Formula & System & Method & Remark & Classical hole-capture energy barrier from the crossing of the configuration-coordinate curves, initial charge -1 [eV] \\
\hline
4H-carborundum & point defect Zn$_{\mathrm{Si}}$, hexagonal (h) Si lattice site, total magnetic moment 2 μB in charge state 0 and 1 μB in charge state -1, metastable form for charges 0 and -1 & DFT-HSE06 & the spin is unsure; the carrier changes its orbital on the way; from an extrapolated curve; such barriers missed their lab check, and real ones can be far lower & 0.18 \\